r²SCAN+U gives MgMn4O8 (R-3m) a m_e* of 3.70 m_0.

DFT (r2SCAN) gives YbMnGe (Pnma) an Yb 5d partial density of states at the Fermi level per eV per Yb atom of 0.17, an Yb 4f partial density of states at the Fermi level per eV per Yb atom of 1.32, a Mn 3d partial density of states at the Fermi level per eV per Mn atom of 0.19, a Ge 4s partial density of states at the Fermi level per eV per Ge atom of 0.004 and a Ge 4p partial density of states at the Fermi level per eV per Ge atom of 0.10.

DFT (r2SCAN) predicts that TiNi4Al3 (P4/mmm) has a Ti 3d partial density of states at the Fermi level per eV per Ti atom of 0.93, a Ni 3d partial density of states at the Fermi level per eV per Ni atom of 0.51 and an Al 3p partial density of states at the Fermi level per eV per Al atom of 0.26.

r²SCAN+rVV10 gives Cs3Ru2OCl10 (I4/mmm) a mean Bader charge on cesium atoms of 0.88 e, a mean Bader charge on ruthenium atoms of 1.63 e, a mean Bader charge on oxygen atoms of -0.73 e and a mean Bader charge on chlorine atoms of -0.52 e.